## monoclinic ordered HgSe0.4Te0.6 in Cm, cadmium incorporated on the mercury sublattice (site 5 of 5), substitution level 1/15
GGA-PBE results
lattice parameter a: 7.956 Å
cell length b: 4.594 Å
cell length c: 18.95 Å
mean dopant-site bond length (CN = 4): 2.845 Å
ΔV/V (per-atom volumes): -0.092 %

## orthorhombic ordered ScHf0.5Zr0.5Co2In in Amm2
DFT-LDA results
E_f: -0.4 eV/atom